Calculations on an interstitial zinc atom in α-TeO₂ with HSE (remark: a lower state may be missing; the host's gap may be too narrow; this method missed its lab check) yield a (2+/0) transition level above the valence band of 2.57 eV and a (2+/0) transition level below the conduction band of 1.64 eV.
With HISS, we obtain for interstitial H next to interstitial H in monoclinic HfO2 in P21/c (net spin 1 μB at charge +1 and 0 μB at charge 0, in a metastable form at charge 0) (remark: one charge is never the lowest (negative U); this method missed its lab check) a (1+/0) donor level above the valence band of 6.24 eV and a (1+/0) donor level below the conduction band of 0.34 eV.
Calculations on rhenium incorporated on the carbon sublattice in 3C-SiC in F4̄3m, cubic with HSE (remark: spin-orbit coupling matters here, and is left out; less sure for a partly filled d or f shell; a charge may not be stable) yield a (3+/2+) triple donor level above the valence band of 0.22 eV and a (3+/2+) triple donor level below the conduction band of 2.01 eV.
Calculations on N on O's site in amorphous In-Ga-Zn oxide (In:Ga:Zn = 10:1:1) (at an O site originally bonded to Ga at 1.87 Å, In at 2.19 Å, In at 2.31 Å) with HSE (remark: a learned potential made the glass; not checked against measurements, and a related check on crystals missed; one site in one model) yield a (1+/1−) transition level above the valence band of 1.70 eV.
Calculations on manganese incorporated on the zirconium sublattice in ZrO₂ in P4₂/nmc, tetragonal with HSE (remark: less sure for a partly filled d or f shell; the host's gap may be too narrow; this method missed its lab check) yield a (2+/1+) double donor level above the valence band of 0.62 eV, a (2+/1+) double donor level below the conduction band of 5.12 eV, a (1+/0) donor level above the valence band of 0.92 eV, a (1+/0) donor level below the conduction band of 4.82 eV, a (0/1−) acceptor level above the valence band of 2.04 eV and a (0/1−) acceptor level below the conduction band of 3.69 eV.
Calculations on an interstitial titanium atom in ordered Sc₀.₁₂₅Al₀.₈₇₅N in Cm, monoclinic (an ordered alloy) with G₀W₀@r²SCAN + r²SCAN relaxation energies (remark: a lower state may be missing; less sure for a partly filled d or f shell; a charge may not be stable; the host's gap may be too narrow; not converged with the cell's size; not checked against measurements) yield a (1−/3−) transition level above the valence band of 5.59 eV.
With r²SCAN, we obtain for the arsenic-silicon pair (As_{Si}–Siᵢ) in diamond cubic Si in Fd3̄m, cubic (in its lowest form at each charge) (remark: the pair may not be bound; one charge would lose its carrier to a band) a (3+/1+) transition level above the valence band of -0.03 eV, a pressure coefficient of the energy separation from the VBM up to the (+3/+1) level of 4 meV/GPa and a ∂(E_CBM − ε(+3/+1))/∂P of -22 meV/GPa.
With HSE, we obtain for Zn on Si's site in β-Si3N4 in P63/m (net spin 1 μB at charge +1 and 2 μB at charge 0) (remark: the spin is unsure) a (1+/0) donor level above the valence band of 0.04 eV and a (1+/0) donor level below the conduction band of 5.72 eV.
With DD-RSH-CAM, we obtain for Ru on In's site in zinc-blende InP in F-43m (remark: less sure for a partly filled d or f shell) a (1+/0) donor level above the valence band of 0.84 eV and a (1+/0) donor level below the conduction band of 0.61 eV.
Calculations on rhenium incorporated on the aluminum sublattice in corundum (Al₂O₃) with r²SCAN with HSE06 band edges (remark: spin-orbit coupling matters here, and is left out; less sure for a partly filled d or f shell; an unsure finite-size correction; the host's gap may be too narrow) yield a (3+/2+) triple donor level above the valence band of 1.29 eV and a (3+/2+) triple donor level below the conduction band of 6.82 eV.
With r²SCAN, we obtain for interstitial Ru in amorphous Si₂N₂O (mean over cells' lowest sites) (remark: not checked against measurements; a learned potential made the glass; the guest binds to a flaw of the glass in some cells) a (2+/1+) double donor level above the valence band of 0.21 eV, a (1+/0) donor level above the valence band of 0.88 eV and a (0/1−) acceptor level above the valence band of 1.79 eV.
Calculations on Nb on S's site in free-standing monolayer 2H-MoS2 with rev-vdW-DF2 (remark: such values missed their lab check) yield a (1+/0) donor level above the valence band of 0.78 eV, a (1+/0) donor level below the conduction band of 0.94 eV, a (+1/0) transition level referenced to vacuum of -5.38 eV, a (0/1−) acceptor level above the valence band of 1.88 eV, a (0/1−) acceptor level below the conduction band of -0.15 eV and a (0/-1) transition level referenced to vacuum of -4.28 eV.
Calculations on an extra Ag atom in amorphous SiO2 (mean over cells' lowest sites) with r²SCAN (remark: not checked against measurements; a learned potential made the glass) yield a (1+/0) donor level above the valence band of 4.15 eV and a (0/1−) acceptor level above the valence band of 4.99 eV.
Calculations on indium incorporated on the tin sublattice in rutile SnO₂ with DD-RSH-CAM (remark: a lower state may be missing; the carriers may be the host's own; a charge may not be stable; the host's gap may be too wide; this method missed its lab check) yield a (1+/0) donor level above the valence band of 0.75 eV and a (1+/0) donor level below the conduction band of 3.39 eV.
Calculations on an interstitial carbon atom in alpha-GeSe in Pnma, orthorhombic with r²SCAN+rVV10 with HSE06 band edges (remark: a lower state may be missing; a charge may not be stable) yield a (1−/2−) double acceptor level above the valence band of 0.53 eV and a (1−/2−) double acceptor level below the conduction band of 0.83 eV.
Calculations on an interstitial tantalum atom in B₄C in Cm, monoclinic with G₀W₀@r²SCAN + r²SCAN relaxation energies (remark: a lower state may be missing; spin-orbit coupling matters here, and is left out; less sure for a partly filled d or f shell; an unsure finite-size correction; the host's gap may be too narrow; not converged with the cell's size; not checked against measurements) yield a (3+/1+) transition level above the valence band of 0.93 eV.
With r²SCAN with HSE06 band edges, we obtain for an interstitial cobalt atom in YAl₃N₄ in Cm, monoclinic (an ordered alloy) (remark: a lower state may be missing; less sure for a partly filled d or f shell; the host's gap may be too narrow) a (1+/0) donor level above the valence band of 2.61 eV, a (1+/0) donor level below the conduction band of 1.10 eV, a (0/1−) acceptor level above the valence band of 3.25 eV and a (0/1−) acceptor level below the conduction band of 0.46 eV.
Calculations on an interstitial zinc atom in α-quartz SiO₂ with HSE (remark: a lower state may be missing; a charge may not be stable; the host's gap may be too narrow; this method missed its lab check) yield a (2+/1+) double donor level above the valence band of 4.68 eV, a (2+/1+) double donor level below the conduction band of 3.13 eV, a (1+/0) donor level above the valence band of 4.77 eV and a (1+/0) donor level below the conduction band of 3.04 eV.
With DD-RSH-CAM, we obtain for W on Al's site in wurtzite AlN in P63mc (remark: spin-orbit coupling matters here, and is left out; less sure for a partly filled d or f shell) a (3+/2+) triple donor level above the valence band of 2.14 eV, a (3+/2+) triple donor level below the conduction band of 4.26 eV, a (2+/1+) double donor level above the valence band of 2.71 eV, a (2+/1+) double donor level below the conduction band of 3.69 eV, a (1+/0) donor level above the valence band of 4.70 eV and a (1+/0) donor level below the conduction band of 1.70 eV.
With DD-RSH-CAM, we obtain for an interstitial tungsten atom in LiNbO3-type LiTaO₃ (remark: a lower state may be missing; spin-orbit coupling matters here, and is left out; less sure for a partly filled d or f shell; an unsure finite-size correction; the guest may have taken a host atom's site; this method missed its lab check) a (6+/5+) transition level above the valence band of 3.75 eV and a (6+/5+) transition level below the conduction band of 2.88 eV.
Calculations on the W_S/V_S complex (vacancy on the opposite side of the layer) in free-standing monolayer 2H-WS₂ with r²SCAN+rVV10+SOC (remark: such values missed their lab check) yield a (0/1−) acceptor level above the valence band of 1.56 eV, a (0/1−) acceptor level below the conduction band of 0.15 eV and a (0/-1) transition level referenced to vacuum of -4.16 eV.
With r²SCAN+rVV10 on r²SCAN geometries, we obtain for a single Ga impurity atom in H-free SiOC glass with 9% C (mean over cells' lowest sites) (remark: not checked against measurements; the glass is a bond-switching model; charge or spin leaves the guest in some cells; inside a band) a (3+/2+) triple donor level above the valence band of -0.09 eV.
Calculations on an oxygen-site vacancy in ZrSiO₄ in I4₁/amd, tetragonal (in its lowest form at each charge) with r²SCAN (remark: not checked against measurements) yield a (0/1−) acceptor level above the valence band of 5.04 eV, a pressure coefficient of the energy separation from the VBM up to the (0/-1) level of 19 meV/GPa and a ∂(E_CBM − ε(0/-1))/∂P of 9 meV/GPa.
With rev-vdW-DF2, we obtain for Pt substitutional at the W site of freestanding single-layer 2H-WSe₂ (remark: such values missed their lab check) a (1+/0) donor level above the valence band of 0.20 eV, a (1+/0) donor level below the conduction band of 1.39 eV, a (+1/0) transition level referenced to vacuum of -5.11 eV, a (0/1−) acceptor level above the valence band of 0.99 eV, a (0/1−) acceptor level below the conduction band of 0.61 eV and a (0/-1) transition level referenced to vacuum of -4.32 eV.